DFT results

Crystal; Case; Functional; Remark; Bader charge of C (ground state) [e]; Bader charge of C (with the core hole, counting its charge) [e]; Adsorbate's gain of Bader electrons with the core hole (which overstates the charge transfer)
(111)-oriented CoSi2 with a bare surface ending in the atomic planes Si, Co, Si; C atom (bonded to 2 O and C, and to Si of the surface) of intact adsorbed CF3COOH, coverage 0.91 per nm²; r2SCAN on r2SCAN+rVV10 geometries; at best metastable, as a reacted form is lower; 0.51; -0.19; 0.61